First-principles data

[DFT (LDA)] titanium nickel silicide (Ti₃NiSi₄) (Pmc2₁, #26), +1% isotropic strain within the (001) plane: density of states within about 0.4 eV of the Fermi level = 0.574 states/eV per atom, energy relative to the unstrained cell = 2.018 meV/atom, mean in-plane stress, positive in tension = 2.113 GPa